Calculated properties

When Ni on In's site in bixbyite In2O3 (Ia-3) (in its lowest form at each charge) is calculated with HSE06 hybrid DFT (remark: not checked against measurements), the transition level above valence band (0/-1) is 1.46 eV, the pressure coefficient of the transition level's height above the valence band (0/-1) is 31 meV/GPa and the pressure coefficient of the transition level's depth below the conduction band (0/-1) is 6 meV/GPa. We ran r2SCAN+rVV10 on the (10-10) face of beta-Si<sub>3</sub>N<sub>4</sub>, initially unpassivated, after 2.3 N per square nanometer are each substituted with 3 F (1.32 nm² supercell) (remark: a rebuilt layer, which a real surface needn't reach) and found that its number of broken back bonds in the cell is 3. When a Zn atom (bonded to 4 O; 3.62 Å from the defect) at an O vacancy (charge +2; the missing O was bonded to 1 In and 2 Zn; nearest metals In at 2.3 Å, Zn at 2.6 Å, Zn at 2.9 Å, Zn at 2.9 Å and Zn at 3.1 Å) in In-Ga-Zn oxide (amorphous, 1:3:6 metal atomic ratio) is calculated with r2SCAN meta-GGA (remark: not checked against measurements; a learned potential made the glass; without the cell's charged background, about 0.2 eV higher per unit of positive charge; with the core hole its sign may differ), the initial-state Zn 1s binding-energy shift (relative to its element's mean in the defect-free film) is 0.32 eV and the initial-state Zn 1s binding-energy shift (relative to the same atom without the defect) is 0.19 eV. When a surface Mo atom (bonded to 10 Mo, and to Ru of the adsorbate; 0.1 Å above the adsorbate-free surface's top heavy atom; one of 4 alike) beside the adsorbed product of the step RuCp2 → Ru(C5H5)* + C5H5* on clean Mo(110) (surface coverage 0.89 nm⁻²) is calculated with PBEsol ΔSCF on r2SCAN+rVV10 geometries (remark: its lab check passed, but had no case like this; the product may have lower forms), the core-level Mo 3d5/2 binding energy (from the Fermi level, calibrated to one measured line) is 227.79 eV and the core-level Mo 3d5/2 binding-energy shift (relative to the substrate's own line) is -0.11 eV. We ran DFT (PBEsol) on In-doped wurtzite ZnO with In on 4.17% of cation sites and charge-compensating vacancies on 2.08% of cation sites (stress-free, Zn<sub>45</sub>In<sub>2</sub>O<sub>48</sub> SQS supercell, one configuration, monodomain) (remark: not checked against measurements; the gap is narrow, which makes responses unsure) and found that its piezoelectric constant e33 is 1.78 C/m², its piezoelectric constant e31 is -0.55 C/m², its piezoelectric constant e15 is -0.49 C/m² and its piezoelectric constant e31,f of a clamped film is -1.57 C/m². We ran PW6B95-D3(BJ)//ωB97X-D3(BJ) on the reactant-complex minimum on the gas-phase potential energy surface for the oxidative addition RhCl(PF₃)₂ + CH₃OH → RhH(CH₃O)Cl(PF₃)₂ (in the singlet electronic state) (remark: not checked against measurements) and found that its enthalpy at 298 K relative to the separated reactants is -106.4 kJ/mol. When one Ar atom in densified SiO<sub>2</sub> glass (transition-state structure in the ring of 10 Si and 10 O forming one cell's limiting constriction, whose centre lies 1.99 Å from the nearest atom of the undistorted network, shortest contact 2.53 Å from guest Ar to host O) is calculated with r2SCAN+rVV10 (remark: the glass is a bond-switching model), the Bader charge of Ar is -0.01 e, the largest displacement of an atom of the glass is 0.67 Å and the strain energy of the glass is 1.26 eV. We ran r2SCAN meta-GGA on SnO<sub>2</sub> (P42/mnm) with a substitutional hydrogen concentration of 1.7×10²¹ cm⁻³ (3.12% of the oxygen positions) (periodic dopants in charge state q = 0, undoped lattice parameters from r2SCAN, w/o SOC) (remark: not checked against measurements) and found that its theoretical band gap of the undoped host is 1.787 eV. We ran LAK with a full core hole on r2SCAN geometries on an O atom (neighbours Zn at 1.91 Å (which has 4 O), In at 2.06 Å (5 O), In at 2.20 Å (6 O), Zn at 2.26 Å (5 O)) in In-Ga-Zn oxide (amorphous, 5:1:6 metal atomic ratio) (quenched structure 2, no defects, broadening of 1 eV, energy axis shifted so the ZnO peak matches experiment) (remark: not checked against measurements; a learned potential made the glass) and found that its peak cross-section of the O K-edge absorption (1st of 3 peaks) is 0.81 Mb, its peak cross-section of the O K-edge absorption (2nd of 3 peaks) is 0.70 Mb and its peak cross-section of the O K-edge absorption (3rd of 3 peaks) is 0.62 Mb. We ran PBE0-D3(BJ)/SMD//B3LYP-D4 with 12 explicit outer waters on ligand exchange in water ([In(HO<sub>2</sub>)<sub>2</sub>(H<sub>2</sub>O)<sub>4</sub>]⁺ + HO<sub>2</sub>⁻ ⇄ [In(HO<sub>2</sub>)<sub>3</sub>(H<sub>2</sub>O)<sub>3</sub>] + H<sub>2</sub>O) (ligand, in any protonation state: peroxide) (remark: the same calculation in ωB97M-V/SMD missed its lab check; the method's mean absolute error on like measurements is 2.2 log units; a structure keeps a stray imaginary mode) and found that its log10 of the binding constant at 25 °C is 4.2. When HCOOH on the AlN(0001) surface with 3/4 ML NH<sub>2</sub> and 1/4 ML NH<sub>3</sub> on the top Al atoms (coverage 1.00 per nm², reacted: split into CHO2 (unbound) and H (on N), 1 O-H bond opened) is calculated with RPBE-D3//r2SCAN+rVV10 (remark: not checked against measurements; the slab has an unscreened polarization field; other products may be lower), the reactive adsorption energy from the gas (negative if exothermic) is -0.88 eV. We ran LAK on r2SCAN geometries on a Zn atom (bonded to 4 O; 3.06 Å from the defect) at an O vacancy (charge +2; the missing O was bonded to 3 In and 1 Ga; nearest metals Ga at 2.1 Å, In at 2.3 Å, In at 2.4 Å, In at 2.5 Å and Zn at 3.1 Å) in InGaZnO<sub>4</sub> with an amorphous structure (remark: such values missed their lab check; a learned potential made the glass; includes a lasting rearrangement of the glass) and found that its quadrupole coupling C_Q of ⁶⁷Zn is -23.8 MHz.